Computed values

Ca3Mg4 [No. 139] / OFR2 (remark: doubtful: it includes the strain energy of another functional's geometry) / formation energy -0.04 eV/atom
Cu2Sb2Se5 [No. 12] / r2SCAN+D3(BJ) / V/N 24.4 A^3/atom
AgZnZr4 [No. 123] / BEEF-vdW (remark: doubtful: it includes the strain energy of another functional's geometry) / formation energy -0.13 eV/atom
Al2AsGa2P3 [No. 35], neutral Al-on-As antisite (Al_As), 32-atom cell / WC (remark: doubtful: the moment doesn't fit the electron count, so bands are partly filled on this k-mesh) / computed highest occupied to lowest unoccupied eigenvalue gap 0.000 eV
MoRu6, (001) film, about 12 Å thick ({210} on the underlying cubic axes) / DFT-r2SCAN / work function φ 4.24 eV
Fe3PtNi4 [Pmmm], neutral Ni vacancy, 32-atom cell, from the pure elements / PET-OMat-S (machine-learned potential) / formation energy 1.72 eV
Ag3Y4Zn (110) surface [No. 123], 7.5 Å film / HISS / computed bandgap 0.00 eV
Ba4F4Ir3RhSb4 [No. 121] / PBEsol+DMFT / largest long-lived d-shell local moment in the paramagnetic state 0.093 μB / max. instantaneous d moment 0.991 μB / quasiparticle mass enhancement factor m*/mb 1.025
Cd3Mg3S8Zn2 [No. 81], neutral interstitial Zn (Zn_i), 32-atom cell, from the pure elements / DFT-PBEsol / formation energy 2.49 eV
In3Ga5P6As2 [R3m], neutral In vacancy (site 2 of 3), 48-atom cell, from the pure elements / MS-PBEl (remark: doubtful: it includes the strain energy of another functional's geometry) / formation energy 3.37 eV
BiGePd (100) surface [No. 12], 17.5 Å film / TM / work function φ 4.18 eV
CoMgZn11 [No. 2], neutral Zn vacancy (V_Zn) (next to 2 Co and 8 Zn), 26-atom cell / DFT-PBEsol / density of states within about 0.4 eV of the Fermi energy 0.351 states/eV per atom
Nb2Se, (100) thin film, about 14 Å thick / optB88-vdW / density of states within about 0.2 eV of the Fermi energy 0.537 states/eV per atom
C4GaHf8In3 [No. 44] / DFT-PBEsol / V/N 16.9 A^3/atom
PbGe2F6 [C2/m], (010) surface, 10.4 Å film / OFR2 (remark: doubtful: it includes the strain energy of another functional's geometry) / specific surface energy 0.07 J/m^2
wurtzite-derived GeMgN2, Bi-for-Mg substitution (Bi_Mg), 1 in 8 / DFT-HSE06 / substitution energy 6.52 eV
C2SeSnZr4 [No. 187], neutral Se-on-C antisite (Se_C), 32-atom cell / DFT-PBEsol (remark: doubtful) / density of states within about 0.4 eV of the Fermi energy 0.312 states/eV per atom
NbTe4W [No. 164] / rVV10 (remark: doubtful: a reported test of magnetic order or of stability may not show what is said of it) / density of states within about 0.4 eV of the Fermi energy 0.510 states/eV per atom
Co8W [No. 139] / HSEsol / density of states within about 0.2 eV of the Fermi energy 0.493 states/eV per atom / degree of spin polarisation around EF -0.71 % / largest atomic spin magnetic moment 1.839 μB
tetragonal HfO3Sr [No. 140], Cd-for-Sr substitution (Cd_Sr), 1 in 8 / DFT-PBEsol (remark: doubtful: the cell's symmetry or starting geometry may have kept it from a lower structure) / substitution energy 4.85 eV
Nb2PtS10Sn2 [No. 8], 2D form, 1 layer / r2SCAN+rVV10 / ionization potential (IP) 5.83 eV
Bi3InSe6 [No. 11], Cd-for-Bi substitution (Cd_Bi) (site 1 of 3), 16.7% Cd / r2SCAN+D4 / computed highest occupied to lowest unoccupied eigenvalue gap 0.000 eV
MnNbPt14 [No. 123], Al-for-Pt substitution (Al_Pt) (site 1 of 5), 1 in 28 / DFT-PBEsol (remark: doubtful) / total spin magnetic moment of the cell 8.497 μB
H4Na2NiO10Se2 [No. 2], Te-for-Se substitution (Te_Se), 1 in 4 / TM / computed maximum bandgap in the neighbourhood of the Fermi energy 2.265 eV / computed highest occupied to lowest unoccupied eigenvalue gap 2.265 eV
AgIn5 (110) surface [No. 123], 9.2 Å film / DFT-r2SCAN / average nearest-neighbor distance 3.038 Å / film thickness (nucleus to nucleus) 7.405 Å / minimum interatomic distance 2.847 Å
IrKSe2 [No. 166] / r2SCAN+SOC / average electron effective mass 0.36 m_0
GaO [Immm], (010) surface, 9.9 Å film / DFT-HSE06 / electron affinity 2.65 eV
CoS6Ti3 [No. 148], neutral Ti vacancy (V_Ti) (site 1 of 2), 30-atom cell / mTASK (remark: doubtful: the cells may be in different spin or electronic states, so their differences needn't come from the stated change) / density of states within about 0.4 eV of the Fermi energy 0.345 states/eV per atom
V3Cr5 [P4/mmm], neutral Cr vacancy (next to 8 V), 32-atom cell / DFT-r2SCAN / mean outward relaxation of the nearest neighbours around the defect -0.042 Å / largest host-atom relaxation distance 0.043 Å
Mg2Pt3Pd8 [P-1], neutral Pt-on-Pd antisite (next to 2 Mg, 8 Pd and 2 Pt), 26-atom cell / rev-vdW-DF2 / density of states within about 0.4 eV of the Fermi energy 1.085 states/eV per atom
SbTaTi2 [No. 131], neutral Ti-on-Sb antisite (Ti_Sb), 32-atom cell / rev-vdW-DF2 / density of states within about 0.4 eV of the Fermi energy 1.272 states/eV per atom
AgPtY2 [No. 123] / DFT-HSE06 / computed bandgap 0.00 eV